* monoclinic hafnium(IV) oxide, interstitial Hf (Hf$_{\mathrm{i}}$), charge +3, spin 1/2, about C1 symmetry, nucleus: Hf with 7 O at 2.06 to 2.19 Å, 3.28 Å from the atom with the most spin: HSE06 (remark: hardly checked against measurements for such a metal; the orbital term is left out, and may be large; the isotropic part lacks core polarization) ¹⁷⁷Hf A-tensor eigenvalue of smallest magnitude 5.92 MHz, ¹⁷⁷Hf A-tensor eigenvalue of intermediate magnitude 6.03 MHz, largest-magnitude principal value of the ¹⁷⁷Hf hyperfine tensor 6.59 MHz